DFT results

[r2SCAN+rVV10] OH-terminated amorphous SiO₂ (4.1 OH nm⁻²), full inhibitor layer of hexafluoroacetylacetone (enol) (bound by Hhfac + OH* → C5HO2F6* + H2O), 2.8 molecules per nm² in a 1.45 nm² surface cell (remark: this method missed its lab check on layers' densities and losses; one patch of a glass that a learned potential made; the full layer is unfavourable at 200 °C and 100 Pa; the slab has a lower form; this layer may not form): average reaction energy per molecule = 0.23 eV, ΔE_r of re-attaching the weakest-held molecule = 0.46 eV
[optB88-vdW//r2SCAN+rVV10] bare (110) face of tungsten, full inhibitor layer of isopropanol (bound by iPrOH → C3H7O* + ½ H2), 4.0 molecules per nm² in a 1.48 nm² surface cell (remark: r2SCAN+rVV10 missed its lab check on layers' densities and losses): average reaction energy per molecule = -1.69 eV, ΔE_r of re-attaching the weakest-held molecule = -1.23 eV